{"formula": "a-InGaZnO4 model prepared by cooling at 3 K/ps", "case": "12 O atoms (those within 4 Å of the defect) at an O vacancy holding one H (charge +1; as H on metal; the missing O was bonded to 1 Ga and 2 Zn; nearest metals Ga at 1.5 Å, Zn at 2.0 Å, Zn at 2.6 Å, Ga at 2.9 Å and Ga at 2.9 Å)", "xc": "r2SCAN meta-GGA", "remark": "not checked against measurements; a learned potential made the glass; includes a lasting rearrangement of the glass; without the cell's charged background, about 0.2 eV higher per unit of positive charge", "mean initial-state O 1s binding-energy shift (relative to the same atoms without the defect) [eV]": -0.02}
{"formula": "Ru(0001)-(2×2) with 0.25 ML of O in hcp sites", "case": "adsorbed atomic F, areal coverage of 0.99 per square nanometer", "xc": "r2SCAN on r2SCAN+rVV10 geometries", "work function with the adsorbate [eV]": 5.61}
{"formula": "the reaction MoOCl* → MoCl* + O* on Mo(110) precovered with 10.7 O per nm²", "case": "1.12 nm² cell", "xc": "harmonic transition-state theory on rev-vdW-DF2", "remark": "this method missed its lab check on clean surfaces' barriers; the layer rearranges into a higher form than its reference, and a lower one may exist; the layer has a lower arrangement that the search missed; the barrier may be too high, as the path starts above the reactants' lowest state; the saddle has no imaginary mode on a rigid slab; may be too fast, as any rise to the separated fragments isn't counted", "log10 of the forward rate constant in s⁻¹ (200 °C)": 1.0, "log10 of the forward rate constant in s⁻¹ (300 °C)": 3.2, "log10 of the forward rate constant in s⁻¹ (400 °C)": 4.7}
{"formula": "NH2-terminated α-cristobalite SiO2(101) (4.9 NH2/nm²)", "case": "band of the antisymmetric N-H stretch of NH2 bonded to Si (4 modes per cell) at the reacting site after the step N-H* + HfCl4 → N-HfCl3* + HCl, supercell cross-section 1.6 nm²", "xc": "DFT (PBEsol)", "remark": "one of several forms of this termination; the product may have lower forms", "mean length of the stretching bonds [Å]": 1.023}
{"formula": "a-HfO2 with a surface OH coverage of 6.7 per nm²", "case": "reaction Ru(tmm)(CO)3 → Ru(tmm)(CO)2* + CO (Ru(tmm)(CO)3 = tricarbonyl(trimethylenemethane)ruthenium) at a full inhibitor layer of ethanol (bound by EtOH + OH* → C2H5O* + H2O; 5.9 per nm²), less one molecule per cell,, simulation cell cross-section 1.19 nm²", "xc": "ωB97M-V//r2SCAN+rVV10", "remark": "not checked against measurements; one patch of a glass that a learned potential made", "transition-state energy (relative to the separated reactants) [eV]": 1.50, "activation barrier (from the adsorbed state) [eV]": 2.25, "shift of the transition-state energy by the inhibitor (inhibited less uninhibited surface, each at its best site) [eV]": 0.79, "reaction energy (from the separated reactants to the adsorbed products) [eV]": 1.22, "reaction energy (from the separated reactants to the separated products) [eV]": 1.63}